Computed values

Within DD-PBE0 on HSE06 geometries, Ru substituting for Ga in wurtzite GaN (charge 0, spin 1/2, about Cs symmetry, nucleus: Ga with 4 N at 1.91 to 1.95 Å, 3.25 Å from the atom with the most spin, mean of 2 alike) is found to have a ⁶⁹Ga quadrupole coupling constant of -4.96 MHz and a net unpaired spin inside the atomic Voronoi polyhedron of 0.014 electrons.